When Al diffusion in Mo (bulk) is calculated with RPBE (remark: the same calculation in r2SCAN missed its lab check), the Q (formation + migration) is 3.99 eV.

We ran DFT-HSE06 on a S substitutional on O neighboring the O vacancy (S_O–V_O) in β-gallium oxide (on the O site with 3 Ga neighbours at a mean 1.91 Å and the O site with 3 Ga neighbours at a mean 1.91 Å, net spin 1 μB at charge +1 and 0 μB at charge 0, in a metastable form at charge 0) (remark: one charge is never the lowest (negative U); such values missed their lab check) and found that its Franck–Condon shift dFC in charge state +1, from the geometry of charge state 0 is 1.64 eV, its S (q = +1, from the q = 0 geometry) is 60, its effective mode energy in charge state +1, one-dimensional +1/0 configuration coordinate is 24 meV, its Franck–Condon shift dFC in charge state 0, from the geometry of charge state +1 is 1.21 eV, its S (q = 0, from the q = +1 geometry) is 44 and its effective mode energy in charge state 0, one-dimensional +1/0 configuration coordinate is 23 meV.

When a Hf substitutional on In (Hf_In) in wurtzite indium nitride (P6₃mc, hexagonal) (charge +1, no free-carrier scattering, averaged over directions) is calculated with PBEsol (partly with r2SCAN force constants) + T-matrix and Boltzmann transport (remark: the same calculation in r2SCAN missed its lab check on dopants that give free carriers; the defect's scattering is probably a little low; the host's gap nearly or wholly closes in this functional), the lattice thermal conductivity (LTC) with 1 × 10^17 defects/cm^3 at T = 300 K is 112 W m⁻¹ K⁻¹, the kL (300 K, defect conc. 1e18 cm⁻³) is 112 W m⁻¹ K⁻¹, the κph (T = 300 K, n_def = 1 × 10¹⁹ cm⁻³) is 109 W m⁻¹ K⁻¹, the lattice heat conductivity for 1 × 10²⁰ defects per cubic centimetre at 300 K is 88.7 W m⁻¹ K⁻¹ and the κph (T = 300 K, n_def = 1 × 10²¹ cm⁻³) is 40.6 W m⁻¹ K⁻¹.

We ran PBEsol ΔSCF on HSE06 geometries on a Hf atom (bonded to 6 O at 1.95 to 2.32 Å; 2.7 Å from the defect's centre; 1.3 Å into the orthorhombic Hf0.5Zr0.5O2 from the interface) at an O vacancy (charge +2; 3.0 Å into the orthorhombic Hf0.5Zr0.5O2 from the interface) in a stack of orthorhombic Hf₀.₅Zr₀.₅O₂(100) film on an amorphous SiO₂ substrate (remark: atoms' shifts narrowly missed their lab check; one small model of the interface; the alloy is an ordered stand-in; the frozen core made Hf's shifts 21% too large in test molecules) and found that its ΔBE (Hf 4f, same atom, with defect minus without) is 0.24 eV, its ΔEB^initial(Hf 4f) vs. the same atom without the defect is 0.24 eV and its final-state contribution to the Hf 4f core-level shift relative to the same atom without the defect is 0.00 eV.

We ran DFT-r2SCAN on a Zn atom (neighbours O at 1.93, 2.00 and 2.01 Å; H at 1.82 Å; nearest metal Ga at 2.92 Å; 1.56 Å from the defect) at an O vacancy holding one H (charge 0; as H on metal; the missing O was bonded to 2 Ga and 1 Zn; nearest metals Zn at 1.6 Å, Ga at 2.0 Å, Ga at 2.6 Å, Ga at 3.2 Å and Zn at 3.2 Å) in non-crystalline Ga-Zn oxide of metal composition Ga:Zn = 1:2 (remark: a learned potential made the glass; it may ionize in a larger cell; this form is never the stable one in HSE06) and found that its s contribution to the local spin moment in the PAW sphere is 0.005 electrons, its p-orbital spin population in the atom's PAW sphere is 0.003 electrons and its d contribution to the atomic spin moment inside the PAW sphere is 0.001 electrons.

We ran ωB97M-V//ωB97X-D3(BJ) on Al(CH₃)₂F + HF → Al(CH₃)F₂ + CH₄ (gas-phase protonolysis) and found that its Eckart tunnelling factor κ at 100 °C for the highest TS is 1, its Eckart tunnelling factor κ at 200 °C for the highest TS is 1, its Eckart tunnelling factor κ at 300 °C for the highest TS is 1 and its Eckart tunnelling factor κ at 400 °C for the highest TS is 1.

When a surface Ge atom (bonded to 3 Ge, and to O of the adsorbate; 1.6 Å below the adsorbate-free surface's top heavy atom) beside reacted hexafluoroacetylacetone (enol) (turned into C5H3F6O3 (with OH from the slab, on Ge)) on OH/H-terminated Ge(100)-(2×1) (one of each per dimer, all OH on the same side of the dimer row) (coverage 0.78 per nm²) is calculated with PBEsol ΔSCF on r2SCAN+rVV10 geometries (remark: its lab check passed, but had no case like this; a 3p hole stands in for the 3d one; other products may be lower), the Ge 3d5/2 core-level binding energy (CLBE, from the surface's pre-adsorption vacuum level, aligned to one measured peak) is 34.47 eV and the ΔBE(Ge 3d5/2) vs. the substrate peak is 0.60 eV.

When an extra Co atom in amorphous GeO2 (mean over cells' lowest sites) is calculated with DD-PBE0 on r2SCAN geometries (remark: not checked against measurements; a learned potential made the glass; an electronic state is unsure; this method may prefer other sites), the ε(2+/3+) − Ev is 0.76 eV.

When the hydrolytic cleavage of Si(CH₃)₂(OH)-OSiH₃ (model cluster for low-k SiOCH) at its Si–O bond with the aid of NH₃ in aqueous medium (3 further explicit waters, etchant at 1 mol/L, associative path) is calculated with LC-ωPBE-D3(BJ)/SMD//B3LYP-D4 (remark: this method missed its lab check), the largest free energy barrier at 25 °C measured from the reactants or any preceding minimum is 84.2 kJ/mol and the log10 of the Eyring rate constant per bond (s⁻¹) at 25 °C and 1 M etchant is -2.0.

When a Ge substitutional neighboring a S substitutional (Ge_Si–S_Si) in diamond cubic silicon (Fd3̄m, cubic) (net spin 0 μB at charge +2 and 1 μB at charge +1) is calculated with DFT-r2SCAN (remark: such energies were too low in their lab check), the vertical optical emission energy, conduction band to defect, charge +2 before capture is 0.51 eV, the vertical photoionization energy for electron emission from charge state +1 is 0.66 eV, the Eem^vert (h⁺ capture, initial q = +1) is 0.11 eV and the vertical absorption energy for exciting a valence band electron to the defect at charge +2 is 0.26 eV.

When the etch step *AlCl2 + Cl2(g) → *AlCl2-Cl + Cl (on 1 Al and 1 N), where Cl is shared with Al (Cl2 splitting its Cl-Cl bond; once the site has reacted with 2 Cl2) on bare AlN(10-10) (0.93 nm² cell) is calculated with HSE06-D3(BJ)//r2SCAN+rVV10 (remark: not checked against measurements; a barrierless path may exist; a higher saddle may lie on the way; a lower path may exist; the saddle covers only a later part of the step), the transition-state energy relative to the initial state of the path is 0.15 eV and the ETS relative to the separated reactants is -3.23 eV.

When Hf randomly substituted for W in W (tungsten) (Im3̄m, cubic) (3.0 per 100 lattice sites) is calculated with LDA on PBEsol geometries, the electronic density of states at the Fermi energy, N(EF) is 0.42 states/(eV atom).

We ran DFT-HSE06 on a B substitutional on Ga neighboring a Fe substitutional on Ga (B_Ga–Fe_Ga) in wurtzite gallium nitride (net spin 5 μB at charge 0 and 4 μB at charge -1) (remark: such values missed their lab check) and found that its Franck–Condon shift dFC in charge state 0, from the geometry of charge state -1 is 0.56 eV, its S (q = 0, from the q = -1 geometry) is 8.5, its effective mode energy in charge state 0, one-dimensional 0/-1 configuration coordinate is 60 meV, its Franck–Condon shift dFC in charge state -1, from the geometry of charge state 0 is 0.55 eV, its S (q = -1, from the q = 0 geometry) is 8.6 and its effective mode energy in charge state -1, one-dimensional 0/-1 configuration coordinate is 57 meV.

When the reaction Al-O + H2O → Al-OH + H-O of one molecule with one Al-O bond in LaAlO₃ (amorphous) (at one 1.73 Å bond picked as typical, with the attacked Al bonded to 4 O, and the leaving O to 2 Al and 2 La at angles of 84°, 118° and 131° to the bond) is calculated with PBE0-D3(BJ) on r2SCAN+rVV10 geometries (remark: a learned potential made the glass), the calculated gamma-point energy gap of the simulation cell before exposure to the molecule is 5.87 eV and the calculated Γ-point band gap of the supercell in the pre-reaction complex is 6.03 eV.

We ran BEEF-vdW on rev-vdW-DF2 geometries on an ordered monolayer of the amine C8H19N (R-NH2 → RNH2*, R = octyl) on bare RuO2(110) (2.55 molecules per nm², 1 per cell) (remark: this kind of calculation missed its lab check; r2SCAN+rVV10's magnetism here may be an artefact; such changes were mostly too negative; without spin, though the layer may be magnetic) and found that its coating-induced work function change is -1.74 eV.

When the band of the antisymmetric Hf-Cl stretch of Cl bonded to Hf (one mode per cell) at the reacting site before the step O-HfCl3* + H2Se → O-HfCl2(SeH)* + HCl (earlier: HfCl4 binds at O-H and loses Cl as HCl) on low-cristobalite SiO₂(101) (single-silanol coverage: 4.9 nm⁻²) (1.6 nm² cell) is calculated with r2SCAN+rVV10, the mean length of the bonds involved in the stretch is 2.367 Å and the bond-parallel Cartesian force constant k∥ between the two bonded atoms is 12.0 eV/Å².